Computed values

Within r²SCAN+rVV10, the nickel palladium telluride NiPdTe3 in P63mc is found to have an E_exf of 42.9 meV Å⁻² and an E_exf (no vdW term) of 20.7 meV Å⁻².